According to r²SCAN+rVV10, the reaction MoCl5 → MoCl4* + Cl* at a full inhibitor layer of isopropanol (bound by iPrOH → C3H7O* + ½ H2; 4.0 per nm²), less one molecule per cell, on bare W(110) (1.48 nm² cell) (remark: not checked against measurements; other bonds change too; the inhibitors move aside, over an unknown barrier) has a reaction energy (from the separated reactants to the adsorbed products) of -5.98 eV.

At the ωB97M-V//r²SCAN+rVV10 level, the reaction NH2* + H* → NH* + H2(g) (elimination from an adsorbed fragment; the group's H leaves with the other site's H) at two neighbouring top atoms (Ga-NH2 and Ga-H) on otherwise H-terminated GaN(0001) (three out of four top-layer atoms carry H, 1.05 nm² simulation cell) (remark: not checked against measurements; the surface rearranged as it relaxed) shows a reaction energy (to the separated products) of 1.58 eV, a reaction energy (to the adsorbed products, before desorption) of 1.34 eV and a desorption energy of the gaseous product of 0.24 eV.

At the r²SCAN+rVV10//rev-vdW-DF2 level, SiCl2 transfer from adsorbed cyclo[CH(SiCl2)CHCHCHCH] to the Si-terminated (10-11) surface of hexagonal MoSi2 to leave adsorbed Cp (remark: not checked against measurements) shows a reaction energy (each species adsorbed separately) of 0.46 eV.

At the RPBE//rev-vdW-DF2 level, the reaction cyclo[CCCH2CHCCHCH2CH]* + O* → cyclo[CCCH2CHCCCH2CH]* + OH* on Ir(111) (remark: not checked against measurements) shows a reaction energy (each species adsorbed separately) of 0.16 eV.

According to rev-vdW-DF2, the reaction SiI2N(CH3)2* → SiIN(CH3)2* + I* on Si-terminated Mo3Si(110) (remark: not checked against measurements) has a reaction energy (each species adsorbed separately) of -0.08 eV.

According to rev-vdW-DF2, cyclo[CCCHCHCH]* → cyclo[CCCCHCH]* + H* on Al/Ir-terminated IrAl(110) (remark: not checked against measurements) has a reaction energy (each species adsorbed separately) of 1.17 eV.

At the optB88-vdW//rev-vdW-DF2 level, dissociation of adsorbed Ti(CH3) into Ti(CH2)* and H* on Si-terminated C54 TiSi2(111) (remark: this method puts whole depositions too far uphill) shows a reaction energy (each species adsorbed separately) of 0.29 eV.

According to rev-vdW-DF2 on r²SCAN+rVV10 geometries, the reaction Zr-O + NH3 → Zr-NH2 + H-O of one molecule with one Zr-O bond in amorphous-phase ZrO2 (typical-bond average, N = 3) (remark: the same calculation in r2SCAN+rVV10 missed its lab check on reaction energies; a learned potential made the glass; the search is unsure in glasses with a metal; at some sites the attacked bond doesn't fully break; at some sites it includes a lasting rearrangement of the glass) has a reaction energy (from the free gas and the empty glass, negative if favourable) of 1.94 eV.